Crystal	Case	Functional	Remark	Result
amorphous Si3N4 with NH2 and NH surface densities of 4.3 and 4.3 nm⁻²	etch step (*N)3Si(NH2) + HF(g) + H2O(g) → (*N)2SiF(NH2) + *NH + H2O(g) (HF breaking the Si-N back bond, with H2O as the proton's relay), Si center with Si-N distances of 1.73, 1.73, 1.79 and 1.79 Å before reaction, 1.79 Å bond cleaved, 1.16 nm² simulation cell	r2SCAN+rVV10	this method missed its lab check on barriers; a higher saddle may lie on the way; a lower path may exist; its edge-sharing tetrahedra may be unusually reactive; one patch of a glass that a learned potential made; one site of one small amorphous model; the product has a lower form; the surface is metastable, as it has a lower form	reverse barrier (from the adsorbed products) 0.66 eV
clean Ge(100)-p(2×2) with buckled dimers	N atom (bonded to H and 2 Si, and to Ge of the surface) of intact adsorbed SiMe3(NHSiMe3), surface coverage 0.78 nm⁻²	HSE06 ΔSCF on r2SCAN+rVV10 geometries	its lab check passed, but had no case like this	core-level N 1s binding energy (from the vacuum level of the adsorbate-free surface, calibrated to one measured line) 403.79 eV
SnS-type monolayer of Si2SSe (Si and S above, Si and Se below)	with the polar displacement turned along the zigzag axis, on the polar form's lattice	r²SCAN	not checked against measurements; the gap closes away from the polar form, so it's sensitive to the k-mesh; the gap closes, so it's sensitive to the k-mesh	energy relative to the polar form 1176.22 meV per 4-atom cell
a Si vacancy with added H near the interface of Si4O5N2 on Si(001)	3.4 Å into the Si from interface 1	HISS	one site in one model; a nearby site is lower; a lower state of another sort isn't counted; not checked against measurements	binding energy (positive if bound) relative to a free H atom (charge +1 before and after) 3.38 eV; binding energy (positive if bound) relative to a free H atom (charge -1 before and after) 3.36 eV; binding energy (positive if bound) relative to a free H atom (charge -2 before and after) 3.26 eV; binding energy (positive if bound) relative to a free H atom (Fermi level at the VBM of Si) 3.38 eV; binding energy (positive if bound) relative to a free H atom (Fermi level at the CBM of Si) 3.36 eV